the gas-phase abstraction Rh(CH3NC(CH3)NCH3)(CO)$_2$ + Cl → Rh(CH$_3$NC(CH$_3$)NCH$_2$)(CO)$_2$ + HCl (Me-amd: N,N'-dimethylacetamidinate) was studied in transition-state theory with Eckart tunneling on ωB97M-V//ωB97X-D3(BJ) (remark: not checked against measurements; in ωB97M-V at 300 °C it's limited by collisions, so only an upper bound; overstated, as the saddle lies below the reactants), where its log10 of the high-pressure-limit rate constant (cm³ molecule⁻¹ s⁻¹) at 100 °C equals -9.4, its log10 of the high-pressure-limit rate constant (cm³ molecule⁻¹ s⁻¹) at 200 °C equals -9.4, its log10 of the high-pressure-limit rate constant (cm³ molecule⁻¹ s⁻¹) at 300 °C equals -9.3 and its log10 of the high-pressure-limit rate constant (cm³ molecule⁻¹ s⁻¹) at 400 °C equals -9.3.
the gas-phase oxidative addition Ru(cymene) + HF → RuH(cymene)F (cymene: p-cymene) was studied in transition-state theory with Eckart tunneling on r2SCAN-D4//ωB97X-D3(BJ) (ωB97X-V for some structures) (remark: the same calculation in ωB97M-V missed its lab check on rates; needs a change of spin, so may be far slower; may be far slower at low pressure), where its base-10 logarithm of the bimolecular rate constant in cm³ molecule⁻¹ s⁻¹ for the triplet path at 100 °C in the high-pressure limit equals -11.1, its base-10 logarithm of the bimolecular rate constant in cm³ molecule⁻¹ s⁻¹ for the triplet path at 200 °C in the high-pressure limit equals -11.4, its base-10 logarithm of the bimolecular rate constant in cm³ molecule⁻¹ s⁻¹ for the triplet path at 300 °C in the high-pressure limit equals -11.5 and its base-10 logarithm of the bimolecular rate constant in cm³ molecule⁻¹ s⁻¹ for the triplet path at 400 °C in the high-pressure limit equals -11.6.
Within transition-state theory with Eckart tunneling on ωB97M-V//ωB97X-D3(BJ), the gas-phase silylation Rh(Me-amd)(CO)2 + Si2H6 → Rh(SiH3)(CO)2 + SiH3N(C(CH3)(NCH3))(CH3) (Me-amd: N,N'-dimethylacetamidinate) (remark: not checked against measurements; another path may be far faster) is found to have a log10 of the high-pressure-limit rate constant (cm³ molecule⁻¹ s⁻¹) at 100 °C of -21.3, a log10 of the high-pressure-limit rate constant (cm³ molecule⁻¹ s⁻¹) at 200 °C of -20.0, a log10 of the high-pressure-limit rate constant (cm³ molecule⁻¹ s⁻¹) at 300 °C of -19.1 and a log10 of the high-pressure-limit rate constant (cm³ molecule⁻¹ s⁻¹) at 400 °C of -18.4.
Within transition-state theory with Eckart tunneling on r2SCAN-D4//ωB97X-D3(BJ), the metathesis reaction MoO$_2$I$_2$ + Al(C$_2$H$_5$)$_3$ → MoO$_2$(C$_2$H$_5$)I + Al(C$_2$H$_5$)$_2$I in the gas phase (remark: not checked against measurements; overstated, as the saddle lies below the reactants) is found to have a log10 of the high-pressure-limit rate constant (cm³ molecule⁻¹ s⁻¹) at 100 °C of -10.4, a log10 of the high-pressure-limit rate constant (cm³ molecule⁻¹ s⁻¹) at 200 °C of -11.7, a log10 of the high-pressure-limit rate constant (cm³ molecule⁻¹ s⁻¹) at 300 °C of -12.5 and a log10 of the high-pressure-limit rate constant (cm³ molecule⁻¹ s⁻¹) at 400 °C of -13.1.
Within transition-state theory with Eckart tunneling on ωB97M-V//ωB97X-D3(BJ), the protonolysis reaction SnCl$_4$(g) + CH$_3$CH$_2$OH(g) → Sn(CH$_3$CH$_2$O)Cl$_3$(g) + HCl(g) (remark: this method missed its lab check on rates) is found to have a log10 of the high-pressure-limit rate constant (cm³ molecule⁻¹ s⁻¹) at 100 °C of -20.6, a log10 of the high-pressure-limit rate constant (cm³ molecule⁻¹ s⁻¹) at 200 °C of -19.3, a log10 of the high-pressure-limit rate constant (cm³ molecule⁻¹ s⁻¹) at 300 °C of -18.4 and a log10 of the high-pressure-limit rate constant (cm³ molecule⁻¹ s⁻¹) at 400 °C of -17.8.
the abstraction RhH(CO)$_4$(g) + NH$_2$(g) → Rh(CO)$_4$(g) + NH$_3$(g) was studied in transition-state theory with Eckart tunneling on r2SCAN-D4//ωB97X-D3(BJ) (remark: not checked against measurements; overstated, as the saddle lies below the reactants), where its log10 of the high-pressure-limit rate constant (cm³ molecule⁻¹ s⁻¹) at 100 °C equals -11.5, its log10 of the high-pressure-limit rate constant (cm³ molecule⁻¹ s⁻¹) at 200 °C equals -11.7, its log10 of the high-pressure-limit rate constant (cm³ molecule⁻¹ s⁻¹) at 300 °C equals -11.8 and its log10 of the high-pressure-limit rate constant (cm³ molecule⁻¹ s⁻¹) at 400 °C equals -11.8.
Within transition-state theory with Eckart tunneling on ωB97M-V//ωB97X-D3(BJ), the gas-phase abstraction Co(EtCp)2 + OH → Co(cyclo[C(CH2CH2)CHCHCHCH])(EtCp) + H2O (remark: not checked against measurements) is found to have a log10 of the high-pressure-limit rate constant (cm³ molecule⁻¹ s⁻¹) at 100 °C of -12.8, a log10 of the high-pressure-limit rate constant (cm³ molecule⁻¹ s⁻¹) at 200 °C of -12.8, a log10 of the high-pressure-limit rate constant (cm³ molecule⁻¹ s⁻¹) at 300 °C of -12.8 and a log10 of the high-pressure-limit rate constant (cm³ molecule⁻¹ s⁻¹) at 400 °C of -12.8.
Within transition-state theory with Eckart tunneling on PW6B95-D3(BJ)//ωB97X-D3(BJ), the gas-phase addition of HI to OsO$_4$ to form OsO$_3$(OH)I (remark: not checked against measurements; may be far slower at low pressure) is found to have a log10 of the high-pressure-limit rate constant (cm³ molecule⁻¹ s⁻¹) at 100 °C of -23.7, a log10 of the high-pressure-limit rate constant (cm³ molecule⁻¹ s⁻¹) at 200 °C of -21.4, a log10 of the high-pressure-limit rate constant (cm³ molecule⁻¹ s⁻¹) at 300 °C of -19.8 and a log10 of the high-pressure-limit rate constant (cm³ molecule⁻¹ s⁻¹) at 400 °C of -18.6.
the gas-phase ligand exchange MoH2Cp2 + Al(N(CH3)2)3 → MoH(N(CH3)2)Cp2 + AlH(N(CH3)2)2 was studied in transition-state theory with Eckart tunneling on ωB97M-V//ωB97X-D3(BJ) (remark: not checked against measurements), where its log10 of the high-pressure-limit rate constant (cm³ molecule⁻¹ s⁻¹) at 100 °C equals -31.2, its log10 of the high-pressure-limit rate constant (cm³ molecule⁻¹ s⁻¹) at 200 °C equals -28.2, its log10 of the high-pressure-limit rate constant (cm³ molecule⁻¹ s⁻¹) at 300 °C equals -26.1 and its log10 of the high-pressure-limit rate constant (cm³ molecule⁻¹ s⁻¹) at 400 °C equals -24.7.
Within transition-state theory with Eckart tunneling on ωB97M-V//ωB97X-D3(BJ), the gas-phase abstraction Al(CH3CH(CH3)O)(CH3)2 + F → Al(CH3CH(CH3)O)(CH2)(CH3) + HF (remark: in ωB97M-V at 300 °C it's limited by collisions, so only an upper bound; overstated, as the saddle lies below the reactants; the pair may be trapped as a complex) is found to have a log10 of the high-pressure-limit rate constant (cm³ molecule⁻¹ s⁻¹) at 100 °C of -9.3, a log10 of the high-pressure-limit rate constant (cm³ molecule⁻¹ s⁻¹) at 200 °C of -9.2, a log10 of the high-pressure-limit rate constant (cm³ molecule⁻¹ s⁻¹) at 300 °C of -9.2 and a log10 of the high-pressure-limit rate constant (cm³ molecule⁻¹ s⁻¹) at 400 °C of -9.1.
the gas-phase protolysis In(CH3)3 + CH3CH2OH → In(CH3CH2O)(CH3)2 + CH4 was studied in transition-state theory with Eckart tunneling on PW6B95-D3(BJ)//ωB97X-D3(BJ) (remark: the same calculation in ωB97M-V missed its lab check on rates), where its log10 of the high-pressure-limit rate constant (cm³ molecule⁻¹ s⁻¹) at 100 °C equals -19.6, its log10 of the high-pressure-limit rate constant (cm³ molecule⁻¹ s⁻¹) at 200 °C equals -18.7, its log10 of the high-pressure-limit rate constant (cm³ molecule⁻¹ s⁻¹) at 300 °C equals -18.1 and its log10 of the high-pressure-limit rate constant (cm³ molecule⁻¹ s⁻¹) at 400 °C equals -17.6.
the protonolysis reaction SiBr$_3$Cl(g) + HCl(g) → SiBr$_2$Cl$_2$(g) + HBr(g) was studied in transition-state theory with Eckart tunneling on PW6B95-D3(BJ)//ωB97X-D3(BJ) (remark: the same calculation in ωB97M-V missed its lab check on rates), where its log10 of the high-pressure-limit rate constant (cm³ molecule⁻¹ s⁻¹) at 100 °C equals -35.4, its log10 of the high-pressure-limit rate constant (cm³ molecule⁻¹ s⁻¹) at 200 °C equals -30.7, its log10 of the high-pressure-limit rate constant (cm³ molecule⁻¹ s⁻¹) at 300 °C equals -27.6 and its log10 of the high-pressure-limit rate constant (cm³ molecule⁻¹ s⁻¹) at 400 °C equals -25.4.